Calculated properties

1. Mg3Pd12Sb (P4/mmm, No. 123): DFT (r2SCAN) ⟨q_Bader⟩(Mg) 1.62 e, ⟨q_Bader⟩(Pd) -0.46 e, ⟨q_Bader⟩(Sb) 0.70 e
2. Ag3NiCl6 (R-3, No. 148): r²SCAN+U heat of formation -0.69 eV/atom